Calculations on a Ga atom (bonded to 4 O; 3.25 Å from the defect) at an O vacancy holding two H (charge 0; as two H on metals; the missing O was bonded to 1 In, 1 Ga and 2 Zn; nearest metals Ga at 1.8 Å, Zn at 2.0 Å, In at 2.2 Å, Zn at 2.3 Å and In at 3.6 Å) in amorphous InGaZnO4 (cooled at 270 K/ps) with DFT-r2SCAN (remark: not checked against measurements; a learned potential made the glass; with the core hole its sign may differ) yield a Ga 1s binding energy shift in the initial-state approximation, relative to the Ga mean in the pristine film of -0.02 eV and an initial-state chemical shift of the Ga 1s XPS binding energy from the same atom's defect-free value of 0.02 eV.